Q: What does DFT (PBE) give for monoclinic N2SiZn in P2_1/c, no. 14?
A: The one-third of the trace of the high-frequency dielectric tensor is 4.975 and the long-wavelength index of refraction (isotropic average) is 2.231.
In experiments on N2SiZn (Pna21), the refractive index is 2.205 (film, at 676.4 nm, along c, TE max guided mode, assumed to be n_z).